Calculated properties

compound	case	method	remark	result
H-occupied O vacancy in amorphous In-Si oxide with In:Si = 14:1	site-averaged	HSE06 (relaxed in HSE06)	a learned potential made the glass; not checked against measurements	ΔE per H for filling the vacancy from H₂(g), q = +2 (empty) → +1 (filled), E_F = E_CBM (negative = favorable) 0.13 eV
an O vacancy holding one H in amorphous Ga-Sn-Zn oxide (Ga:Sn:Zn = 1:2:4)	mean over sites	HISS	a learned potential made the glass; not checked against measurements	ΔE per H for filling the vacancy from H₂(g), q = 0 (empty) → +1 (filled), E_F = E_CBM (negative = favorable) -0.42 eV; ΔE per H for filling the vacancy from H₂(g), q = +2 (empty) → +1 (filled), E_F = E_CBM (negative = favorable) -1.36 eV
hydrogen-occupied oxygen vacancy (one H) in a-In-Ga-Sn-O, metal atomic ratio In:Ga:Sn = 4:1:1	site-averaged	HSE06 (relaxed in HSE06)	a learned potential made the glass; not checked against measurements	ΔE per H for filling the vacancy from H₂(g), q = 0 (empty) → +1 (filled), E_F = E_CBM (negative = favorable) -0.50 eV; ΔE per H for filling the vacancy from H₂(g), q = +2 (empty) → +1 (filled), E_F = E_CBM (negative = favorable) -0.20 eV